Calculated properties

Formula, Case, Functional, Remark, net Bader charge of the iridium atom in the ground state [e], "Final-state partial charge on Ir from Bader analysis, including the charge of the core hole [e]"
clean Ir(111), "surface Ir atom (bonded to 9 Ir, and to Cl of the adsorbate; 0.1 Å above the adsorbate-free surface's top heavy atom; one of 2 alike) beside intact adsorbed WOCl4, coverage 0.98 per nm²", r2SCAN on r2SCAN+rVV10 geometries, "partly dissociated, with a bond stretched by over 18%; at best metastable, as a reacted form is lower", 0.09, -0.07